Simulation summary

Experiment gives Pd (fcc, Fm-3m) a mean surface energy of 2.1 J/m². PET-OMat-S (machine-learned potential) gives the face-centered cubic palladium (001) surface (7.8 Å film) an E_surf of 1.48 J/m².
PBEsol predicts that the Ge5Si2C (11-20) surface [P3m1, trigonal] (3.8 Å film) has an E_surf of 0.54 J/m².